## InF$_{3}$ [R$\bar{3}$c], initial space group R$\bar{3}$c
DFT (PBEsol) results
enthalpy of formation: -2.5 eV per atom
experiment: formation enthalpy = -1189.9 kJ/mol (298 K)

## NbZrTiO$_{6}$ [P3m1]
DFT (PBEsol) results
remark: doubtful: it includes the strain energy of another functional's geometry
enthalpy of formation: -2.9 eV per atom

## HfPt$_{2}$Te$_{6}$ [C2/m]
r²SCAN+D3(BJ)-ATM results
remark: doubtful: it includes the strain energy of another functional's geometry
enthalpy of formation: -0.5 eV per atom

## ZrWC$_{2}$ [P$\bar{6}$m2]
DFT (PBEsol) results
enthalpy of formation: -0.2 eV per atom

## Ga4PAs3 [P3m1]
DFT (PBE) results
enthalpy of formation: -0.3 eV per atom

## Ag$_{2}$NiSn [P4/nmm]
DFT (r2SCAN) results
remark: doubtful: it includes the strain energy of another functional's geometry
enthalpy of formation: 0.0 eV per atom

## Ta3CP2 [Amm2]
r²SCAN+rVV10 results
remark: doubtful: it includes the strain energy of another functional's geometry
enthalpy of formation: -0.3 eV per atom

## EuAuAs$_{2}$ [Cmce]
PBE+U results
enthalpy of formation: -0.5 eV per atom